Task: estimate the r²SCAN+rVV10//rev-vdW-DF2 result for cyclo[C(C(CH2)(CH3))CHCHC(CH3)CHCH]_ad + O_ad → cyclo[C(C(CH)(CH3))CHCHC(CH3)CHCH]_ad + OH_ad on the (0001) surface of Ru (remark: not checked against measurements).
Answer: reaction energy E_rxn, non-interacting separate adsorbates 0.57 eV

Q: What does r²SCAN+rVV10//rev-vdW-DF2 give for the reaction Mo(CH2CHCHCH2)2* → Mo(CH2CHCHCH2)(CH2CHCHCH)* + H* on Mo(110) (remark: this method puts whole depositions too far uphill)?
A: The reaction energy E_rxn, non-interacting separate adsorbates is -0.49 eV.